Calculated properties

Task: estimate the r²SCAN result for an H atom (neighbours In at 1.88 Å (which has 5 O), In at 2.05 Å (5 O); nearest O at 2.49 and 2.51 Å) at interstitial H (charge -1; as H on metal; nearest metals In at 1.9 Å, In at 2.1 Å, In at 2.8 Å, In at 2.8 Å and Zn at 2.9 Å) in InGaZnO<sub>4</sub> in a low-density amorphous state at 4.75 g/cm³ (remark: such values missed their lab check, which had only other elements; a learned potential made the glass; the structure isn't a minimum in HSE06; usually not the lowest form at this charge).
Answer: NQCC C_Q for ²H 0.036 MHz and asymmetry parameter η of the electric field gradient tensor 0.78